Compound; Space group; Case; Method; Result
Ba₂HfZrN₄; I4̄; -; LDA; calculated smallest direct gap 2.085 eV
BaSrAg2P2; P-3m1; -3.6% biaxial strain in the (0001) plane, other dimensions held; PBEsol+SOC; "energy relative to the unstrained cell 38.08 meV/atom; mean in-plane stress, positive in tension -7.677 GPa"